Simulation summary

barium copper telluride BaCu$_{2}$Te$_{2}$ (Pnma)
functional: HSE06
theoretical minimum direct energy gap: 1.24 eV

palladium bismuth selenide Pd$_{5}$BiSe (P4/mmm)
functional: r2SCAN
volume per atom: 17.5 A^3/atom

Mg-Ti-Ni compound MgTiNi (P4/nmm), (001) surface
functional: r2SCAN
remark: on (001), N next to Mg, H to Ni
dissociative chemisorption energy of NH$_{3}$ with fragments on neighbouring sites at the r²SCAN level: -1.24 eV

Au8 Br7 Co1 Cs8 I16 (P1)
functional: r2SCAN+rVV10
formation enthalpy: -0.83 eV/atom

L12 Ni3Ge (Pm-3m), compare: elements
functional: LDA
theoretical E$_{g}$ (LDA): 0.00 eV

C2 F6 Mg1 O6 Se2 (R$\bar{3}$)
functional: HSE06+D3
theoretical minimum direct energy gap: 6.39 eV
theoretical electronic band gap E$_{g}$ with SOC included: 6.39 eV
crystallographic density D$_{x}$: 2.81 g/cm³
decomposition energy (negative if stable): 436 meV atom⁻¹

Nb4 O32 P8 Pd1 Rb3 (P1)
functional: PBEsol
formation enthalpy: -2.35 eV/atom

iron aluminum silicide Fe$_{4}$Al$_{3}$Si (I4/mmm)
functional: r2SCAN
formation enthalpy: -0.19 eV/atom